DFT results

amorphous SiO2 with 4.1 OH per nm², reaction [CHO2]* + Ru(EtCp)2 → EtCp* + [CHO2]Ru(EtCp) (Ru(EtCp)2 = bis(ethylcyclopentadienyl)ruthenium) at a full inhibitor layer of HCOOH (bound by HCOOH + OH* → CHO2* + H2O; 4.1 per nm²), less one molecule per cell,, 1.45 nm² cell, gas at 10 Pa / transition-state theory on optB88-vdW//r²SCAN+rVV10 (remark: not checked against measurements; from a constrained structure, not a true saddle; one patch of a glass that a learned potential made; the constraint may raise the top; the slab has a lower form; with estimated vibrations) / log10 of the rate constant from the adsorbed state in s⁻¹ at 250 °C -20.9